DFT results

1. W4S4Te3Se (space group Cm), uniaxial strain ∥ [010]: -0.8%: PET-MAD-S 1.6+D3(BJ) (machine-learned potential) energy relative to the unstrained cell 0.725 meV/atom, uniaxial stress, positive in tension -1.402 GPa
2. V7Cu (space group Im-3m): DFT (r2SCAN) calculated band gap 0.0 eV
3. SrGaSiH (space group P3m1): rev-vdW-DF2 mean electron effective mass 0.27 m_e
4. In5Ga2PSb6 (space group R3m): DFT (r2SCAN) density 5.469 g/cm³, mean distance to the nearest neighbour 2.699 Å, lattice constant a 4.486 Å, lattice constant c 77.08 Å, mean distance from the P site to its 4 nearest neighbours 2.608 Å